First-principles data

[rev-vdW-DF2] scission of surface-bound Rh(C2H5)F into surface-bound RhF and C2H5 on the Al/Rh termination of RhAl(110) (remark: further bonds break past the saddle): Rh-C distance in the transition state (breaking bond) = 3.43 Å, magnitude of the transition state's imaginary frequency (rigid slab) = 12 cm-1, net Bader charge on the adsorbate in the transition state = -1.65 e, zero-point correction to the forward barrier = 0.00 eV
[rev-vdW-DF2] reaction Rh(CH3)(PF3)2* + H* → Rh(PF3)2* + CH4* on the Rh(111) surface: Rh-C distance in the transition state (breaking bond) = 2.23 Å, C-H distance in the transition state (forming bond) = 1.52 Å, magnitude of the transition state's imaginary frequency (rigid slab) = 962 cm-1, net Bader charge on the adsorbate in the transition state = 0.00 e, zero-point correction to the forward barrier = -0.03 eV